the cadmium gallium oxide CdGa2O4 (P-42m) (-1.2% biaxial strain in the (001) plane) was studied in DFT-PBEsol, where its static dielectric constant equals 8.3.